First-principles data

Within PET-OMat-S (machine-learned potential), rhombohedral ZnAl3C3 (R3m, No. 160) is found to have an elastic stiffness coefficient c44 of 66.91 GPa.
Rhodium at the vanadium position in trirutile Ta2VO6 (1 in 4) was studied in PBEsol (remark: not the ground state), where its cell length a equals 4.780 Å, its c lattice constant equals 8.988 Å, its ⟨d⟩ from the doped site to its 6 NNs equals 2.136 Å and its per-atom volume change ΔV/V0 equals 0.631 %.
A neutral scandium vacancy in rhombohedral ScAlO3 (R3c, No. 161) (40-atom cell, from the pure elements) was studied in PBE (remark: doubtful: it includes the strain energy of another functional's geometry), where its defect formation energy equals 12.56 eV.
TiMoN2 (P-3m1) was studied in SevenNet-l3i5 (machine-learned potential), where its ΔEf equals -0.97 eV per atom.
Within MACE-MPA-0 (machine-learned potential), copper at the iron position in tetragonal LiFeP (P4/nmm, No. 129) (1 in 8) is found to have an energy of substitution of 1.10 eV.
Within PBE, a neutral N vacancy (site 3 of 4) in Ge3Si3N8 (Imm2) (28-atom cell) (remark: doubtful) is found to have a net spin magnetic moment per cell of 0.083 μ_B and a max. atomic spin moment ms of 0.013 μ_B.
Neutral boron in an interstitial position in rhombohedral HfNbCN (R3m, No. 160) (28-atom cell) was studied in r2SCAN, where its largest displacement of a host atom equals 0.534 Å.
Within optB88-vdW, a tetragonal CoRhAl2(110) slab (P4/mmm, No. 123) (4.2 Å film) is found to have a density of states within about 0.2 eV of the Fermi energy of 1.010 states/eV per atom, a spin polarisation of the electronic states near the Fermi level of -40.05 % and a max. atomic spin moment ms of 0.702 μ_B.
Within rSCAN, orthorhombic ZrTi2N3 (Immm, No. 71) (remark: doubtful: it includes the strain energy of another functional's geometry) is found to have a ΔEf of -1.93 eV per atom.
Within r2SCAN, a trigonal PdTeSe(11-20) slab (P3m1, No. 156) (7.9 Å film) is found to have a specific surface energy of 0.69 J/m^2.
A neutral aluminum vacancy (site 5 of 5) in monoclinic Ti2NbAl9 (C2/m, No. 12) (36-atom cell) was studied in PBEsol, where its mean outward relaxation of the nearest neighbours around the defect equals -0.034 Å and its largest displacement of a host atom equals 0.106 Å.
Within PBEsol, tetragonal Al2InGaSb4 (P-42m, No. 111) is found to have a ΔEf of -0.09 eV per atom.
The (11-20) surface of RhPt (R-3m) (9.5 Å film) was studied in PBE, where its density of states within about 0.2 eV of the Fermi energy equals 1.773 states/eV per atom.
Within WC, cubic Mg3As2P4 (P-43m, No. 215) is found to have a mean atomic volume of 22.7 A^3/atom.
Within PBEsol+D3(BJ), a two-dimensional structure of trigonal Al2SeS (P3m1, No. 156) (1 layer) is found to have a VBM depth below vacuum of 5.98 eV.
Within PBE+D3(BJ), a sheet of Bi2O2BrCl (Imma) (1 layer) is found to have an EA of 4.70 eV.
Within PBEsol, arsenic at the sulfur position (site 5 of 5) in trigonal Cd6S5Se (P3m1, No. 156) (20% As) (remark: doubtful) is found to have a net spin magnetic moment per cell of 0.184 μ_B and a max. atomic spin moment ms of 0.078 μ_B.
Within PBEsol, a L10 NiFe(101) slab (6.2 Å film) is found to have a magnetization M of 1.72 μB/atom.
orthorhombic Fe4Co6MnNi5 (Fmmm, No. 69) was studied in PET-OMat-S (machine-learned potential) (remark: doubtful: the cell and its end members may not have kept one structure), where its ΔE_mix vs. Pmmm Fe2Co3Ni3 and Pmmm Fe2Co3Mn3 equals 21.45 meV/atom.
Within PBE0@PBE, a two-dimensional structure of monoclinic BiSbTe3 (P2/m, No. 10) (2 layers) is found to have an EA of 3.97 eV.
Within r2SCAN, a neutral nickel-on-manganese antisite defect in tetragonal MnFeNi (I4mm, No. 107) (54-atom cell) is found to have a density of states within about 0.4 eV of the Fermi energy of 0.661 states/eV per atom, a spin polarisation of the electronic states near the Fermi level of 1.09 % and a max. atomic spin moment ms of 3.318 μ_B.
an orthorhombic Cd2SSe(100) slab (Pmn21, No. 31) (8.3 Å film) was studied in HSE06@PBE, where its EA equals 3.89 eV.
tetragonal TiSiO4 (I41md, No. 109) was studied in r2SCAN (remark: doubtful: the cell and its end members may not have kept one structure), where its ΔE_mix vs. P42/mnm TiO2 and P42/mnm SiO2 equals 86.30 meV/atom.
In3GaN4 (P3m1) was studied in r²SCAN+D3(BJ), where its calculated occupied-unoccupied gap equals 0.189 eV.